Q: What does DFT (PBEsol) give for AgCoHf4 (space group P4/mmm)?
A: The density of states within about 0.2 eV of the Fermi level is 0.608 states/eV per atom, the spin polarisation near the Fermi level is -11.56 %, the shear modulus (Hill average) is 60.31 GPa, the Young's modulus (Hill average) is 157.3 GPa, the elastic constant C11 is 228.3 GPa and the elastic constant C12 is 80.44 GPa.

Task: estimate the MACE-MPA-0 (machine-learned potential) result for the neutral S_i defect in MgS (space group F-43m) (54-atom cell, Mg-rich).
Answer: formation energy 4.41 eV

Task: estimate the r2SCAN meta-GGA result for Ni2CoSi6 (space group C2/m).
Answer: volume 12.7 Å³/atom

Q: What does DFT (PBEsol) give for a (010) film of SrAg2In5 (about 12 Å thick (on the ordered crystal's own axes), with Ga for the outermost In)?
A: The density of states within about 0.2 eV of the Fermi level is 0.413 states/eV per atom.

Task: estimate the r2SCAN meta-GGA result for a neutral V vacancy (site 2 of 4) in V15Al (space group Pm-3m) (32-atom cell, V-rich).
Answer: formation energy 2.32 eV

Q: What does r2SCAN meta-GGA give for V2OH4 (space group C2/m)?
A: The density is 4.147 g/cm³, the mean distance to the nearest neighbour is 1.793 Å, the lattice constant a is 5.321 Å, the lattice constant b is 3.068 Å, the lattice constant c is 6.235 Å and the β of the conventional cell is 106.5 °.

Q: What does r²SCAN+rVV10 give for Al3Cu2Ni (space group P4/mmm)?
A: The density of states within about 0.4 eV of the Fermi level is 0.210 states/eV per atom.

Q: What does HSE06 hybrid DFT give for the Ga_As defect in Pt5ZrAs (space group P4/mmm) (1 in 4)?
A: The density of states within about 0.4 eV of the Fermi level is 0.270 states/eV per atom.

Task: estimate the r2SCAN meta-GGA result for the (001) surface of Zn2Ti3N (space group P4132) (5.1 Å film).
Answer: surface energy 2.29 J/m2

Task: estimate the r2SCAN meta-GGA result for the (11-20) surface of InGa2AlO6 (space group R-3) (7.8 Å film).
Answer: ionization energy 7.55 eV

Task: estimate the rev-vdW-DF2 result for Hf9Zr6PSe20Te9 (space group P31m).
Answer: density of states within about 0.4 eV of the Fermi level 0.218 states/eV per atom

Task: estimate the mBEEF result for the Te_B defect in AlB2-type VB2 (3.12% Te).
Answer: density of states within about 0.4 eV of the Fermi level 0.455 states/eV per atom

Task: estimate the PBEsol+D3(BJ) result for the (100) surface of AlB5N6 (space group C2) (11.9 Å film).
Answer: ionization energy 6.86 eV

Task: estimate the DFT (PBEsol) result for Cu4FeSe3S (space group Cm).
Answer: computed band gap 0.00 eV

Task: estimate the DFT-LDA result for a slab model of the (100) surface of AlGaZn2Ca (about 10 Å thick ({100} on the underlying tetragonal axes), with Sn for the outermost Al).
Answer: work function 3.89 eV

Q: What does HSE06 hybrid DFT give for the (010) surface of Ba6IrO2 (space group C2/m) (6.5 Å film)?
A: The work function is 2.06 eV.

Task: estimate the DFT-LDA result for the (010) surface of GaSc5N6 (space group C2/m) (14.1 Å film) (remark: doubtful: it includes the strain energy of another functional's geometry).
Answer: surface energy 2.93 J/m2

Task: estimate the DFT (PBEsol) result for the neutral V_C defect (site 2 of 3) in Ti5ZrC6 (space group P-3m1) (48-atom cell, from the pure elements).
Answer: formation energy 1.00 eV

Task: estimate the r²SCAN+D3(BJ)-ATM result for the Cd_Mg defect (site 4 of 7) in SnYMg14 (space group Amm2) (1 in 42).
Answer: substitution energy -0.34 eV

Task: estimate the MACE-MPA-0 (machine-learned potential) result for CuNi4Pt5 (space group P4/mmm).
Answer: volume 13.5 Å³/atom

Task: estimate the N12 result for the P_O defect (2-fold site) in V3SrO7 (space group Pmmn) (1 in 28).
Answer: net spin moment of the cell 11 μB and largest spin moment on one atom 0.974 μB

Task: estimate the HISS result for a slab model of the (101) surface of CrW2 (about 12 Å thick ({310} on the underlying cubic axes), with Si for the outermost W).
Answer: computed band gap 0.00 eV

Q: What does SevenNet-0 (machine-learned potential) give for the neutral V_Ga defect (site 3 of 4) in Ga4In3AsSb6 (space group Cm) (42-atom cell, from the pure elements)?
A: The formation energy is 1.33 eV.

Task: estimate the HSE06 hybrid DFT result for a slab model of the (100) surface of Fe4LuGe2 (about 10 Å thick, with Pb for the outermost Ge).
Answer: density of states within about 0.2 eV of the Fermi level 0.442 states/eV per atom, spin polarisation near the Fermi level -13.75 % and largest spin moment on one atom 3.038 μB